With rev-vdW-DF2//r2SCAN+rVV10, we obtain for the reaction O-H* + CoCl2(tmeda) → O-CoCl(tmeda)* + HCl (first ligand exchange; tmeda = tetramethylethylenediamine) on hydroxylated (101) surface of α-cristobalite SiO₂, 4.9 OH nm⁻², all single silanols (1.63 nm² simulation cell) (remark: not checked against measurements) an adsorption energy before reaction (negative if bound) of -1.04 eV, an energy of the separated products relative to the separated reactants of -0.06 eV, an energy change from the separated reactants to the separated products, at the energetically preferred site found of -0.15 eV, a reaction energy ΔE, separated reactants → adsorbed products (before desorption) of -0.08 eV and an energy cost of desorbing the gaseous product from the surface of 0.03 eV.

With rev-vdW-DF2//r2SCAN+rVV10, we obtain for the reaction SiH4(g) + Cl* → SiH3* + HCl(g) (exchange with a surface group; the two bonds swap partners) at a surface Ge atom on Cl/Ge(110) (1.36 nm² simulation cell) (remark: not checked against measurements; includes the strain of a crowded layer) an adsorption energy before reaction (negative if bound) of -0.27 eV and an energy of the separated products relative to the separated reactants of -0.06 eV.